| Compound | Functional | Remark | Result |
|---|---|---|---|
| single Pd adatom at a square-microfacet (A-type) step on the Au(111) surface | transition-state theory on PBEsol with r2SCAN+rVV10's prefactor | the same calculation in r2SCAN+rVV10 missed its lab check on barriers; only a scale, as the barrier is under 3 kT | on-terrace surface-diffusion hopping rate per path at 400 °C 1.2e+11 s⁻¹ |
| a single Co adatom at an A step (with a square microfacet) of Os(0001) | transition-state theory on r2SCAN+rVV10 | this method missed its lab check on barriers | on-terrace surface-diffusion hopping rate per path at 25 °C 2.8e+08 s⁻¹; on-terrace surface-diffusion hopping rate per path at 100 °C 1.8e+09 s⁻¹; on-terrace surface-diffusion hopping rate per path at 250 °C 1.5e+10 s⁻¹; on-terrace surface-diffusion hopping rate per path at 400 °C 5e+10 s⁻¹ |
| individual Pt adatom at the Al(111) B-step with triangular microfacets | transition-state theory on RPBE with r2SCAN+rVV10's prefactor | the same calculation in r2SCAN+rVV10 missed its lab check on barriers; the adatom is metastable, as it's lower once it enters or rearranges the surface; the prefactor is assumed, and may be tenfold off; only a scale, as the barrier is under 3 kT | on-terrace surface-diffusion hopping rate per path at 250 °C 1.7e+11 s⁻¹; on-terrace surface-diffusion hopping rate per path at 400 °C 3e+11 s⁻¹ |
| a single In adatom at a close-packed step of Nb(110) | transition-state theory on PBEsol | the same calculation in r2SCAN+rVV10 missed its lab check on barriers; only a scale, as the barrier is under 3 kT | on-terrace surface-diffusion hopping rate per path at 250 °C 7.3e+10 s⁻¹; on-terrace surface-diffusion hopping rate per path at 400 °C 1.3e+11 s⁻¹ |
| individual Ag adatom at the Hf(0001) B-step with triangular microfacets | transition-state theory on RPBE with PBEsol's prefactor | the same calculation in r2SCAN+rVV10 missed its lab check on barriers | on-terrace surface-diffusion hopping rate per path at 25 °C 3.2e+10 s⁻¹ |
| Pd/Cu(100), single adatom at a close-packed step | transition-state theory on RPBE with r2SCAN+rVV10's prefactor | the same calculation in r2SCAN+rVV10 missed its lab check on barriers | on-terrace surface-diffusion hopping rate per path at 25 °C 41 s⁻¹; on-terrace surface-diffusion hopping rate per path at 100 °C 6300 s⁻¹; on-terrace surface-diffusion hopping rate per path at 250 °C 1.9e+06 s⁻¹; on-terrace surface-diffusion hopping rate per path at 400 °C 4.7e+07 s⁻¹ |
| Sn/Ta(110), single adatom at a close-packed step | transition-state theory on RPBE with PBEsol's prefactor | the same calculation in r2SCAN+rVV10 missed its lab check on barriers | on-terrace surface-diffusion hopping rate per path at 25 °C 3.9e+08 s⁻¹; on-terrace surface-diffusion hopping rate per path at 100 °C 2e+09 s⁻¹; on-terrace surface-diffusion hopping rate per path at 250 °C 1.3e+10 s⁻¹; on-terrace surface-diffusion hopping rate per path at 400 °C 3.7e+10 s⁻¹ |
| a single Sb adatom at an A step (with a square microfacet) of Ni(111) | transition-state theory on RPBE | the same calculation in r2SCAN+rVV10 missed its lab check on barriers; only a scale, as the barrier is under 3 kT | on-terrace surface-diffusion hopping rate per path at 100 °C 1.1e+11 s⁻¹; on-terrace surface-diffusion hopping rate per path at 250 °C 2.4e+11 s⁻¹; on-terrace surface-diffusion hopping rate per path at 400 °C 3.6e+11 s⁻¹ |
| a single Mn adatom at a B step (with a triangular microfacet) of Pd(111) | transition-state theory on r2SCAN+rVV10 with PBEsol's prefactor | this method missed its lab check on barriers; the slab's magnetism may be an artefact | on-terrace surface-diffusion hopping rate per path at 25 °C 2e+10 s⁻¹; on-terrace surface-diffusion hopping rate per path at 100 °C 5.2e+10 s⁻¹ |
| individual Al adatom at the Rh(111) B-step with triangular microfacets | transition-state theory on RPBE with PBEsol's prefactor | the same calculation in r2SCAN+rVV10 missed its lab check on barriers | on-terrace surface-diffusion hopping rate per path at 25 °C 4.5e+09 s⁻¹; on-terrace surface-diffusion hopping rate per path at 100 °C 1.7e+10 s⁻¹; on-terrace surface-diffusion hopping rate per path at 250 °C 8.3e+10 s⁻¹; on-terrace surface-diffusion hopping rate per path at 400 °C 2e+11 s⁻¹ |
| single In adatom at a square-microfacet (A-type) step on the Ru(0001) surface | transition-state theory on r2SCAN+rVV10 with PBEsol's prefactor | this method missed its lab check on barriers; the slab's magnetism may be an artefact; only a scale, as the barrier is under 3 kT | on-terrace surface-diffusion hopping rate per path at 100 °C 7.1e+10 s⁻¹; on-terrace surface-diffusion hopping rate per path at 250 °C 1.6e+11 s⁻¹; on-terrace surface-diffusion hopping rate per path at 400 °C 2.5e+11 s⁻¹ |
| individual Ni adatom at the Zr(0001) B-step with triangular microfacets | transition-state theory on PBEsol | the same calculation in r2SCAN+rVV10 missed its lab check on barriers; the adatom is metastable, as it's lower once it enters or rearranges the surface | on-terrace surface-diffusion hopping rate per path at 25 °C 2.1e+09 s⁻¹; on-terrace surface-diffusion hopping rate per path at 100 °C 9.4e+09 s⁻¹; on-terrace surface-diffusion hopping rate per path at 250 °C 5.1e+10 s⁻¹; on-terrace surface-diffusion hopping rate per path at 400 °C 1.3e+11 s⁻¹ |
| single Ni adatom at a square-microfacet (A-type) step on the Ti(0001) surface | transition-state theory on r2SCAN+rVV10 with PBEsol's prefactor | this method missed its lab check on barriers | on-terrace surface-diffusion hopping rate per path at 25 °C 4.2e+10 s⁻¹; on-terrace surface-diffusion hopping rate per path at 100 °C 9.8e+10 s⁻¹ |